DFT results

Calculations on WTaEuB₆ (#44) with DFT-r2SCAN (remark: the magnetic order is undecided) yield a max. atomic moment of 6.62 μB, a net magnetization of 0.00 T, a magnitude of the spin polarization at the Fermi level of 0.0 % and an energy of the lowest non-ferromagnetic order relative to the ferromagnetic state of -2 meV per magnetic atom.
With DFT-r2SCAN, we obtain for Mn3CrRh4Te4 (P-4m2) a max. atomic moment of 4.08 μB, a net magnetization of 0.78 T, a magnitude of the spin polarization at the Fermi level of 71 % and an energy of the lowest non-ferromagnetic order relative to the ferromagnetic state of 29.3 meV per magnetic atom.